monoclinic Al3 N4 Y1 [Cm], chromium atom occupying an yttrium lattice site, alloy with an ordered atomic arrangement by HSE06 (remark: this method missed its lab check) -> highest stable defect charge state 2 e, lowest stable charge state q -1 e